HISS run on AlGaTeSSe [#1] finished: cell volume per atom = 26.2 Å^3/atom